ωB97M-V//ωB97X-D3(BJ) predicts that the gas-phase dissociative electron attachment e⁻ + CF3CO → CF3C⁻ + O (parent molecule: trifluoroacetyl radical) (remark: not checked against measurements) has a thermochemical threshold Eth(0 K) of 5.50 eV.
B2GP-PLYP-D3(BJ)//ωB97X-D3(BJ) predicts that the gas-phase ion-pair formation e⁻ + CF2I → CFI⁺ + F⁻ + e⁻ (remark: not checked against measurements) has a thermochemical threshold Eth(0 K) of 10.00 eV.
r²SCAN-D4//ωB97X-D3(BJ) predicts that the gas-phase dissociative ionization e⁻ + AlMe(NHtBu) → Al(NHtBu)⁺ + CH3 + 2 e⁻ (remark: not checked against measurements) has a thermochemical threshold Eth(0 K) of 9.31 eV.
B2GP-PLYP-D3(BJ)//ωB97X-D3(BJ) predicts that the gas-phase ion-pair dissociation e⁻ + YI2 → YI⁺ + I⁻ + e⁻ (remark: not checked against measurements) has a thermochemical threshold Eth(0 K) of 7.16 eV.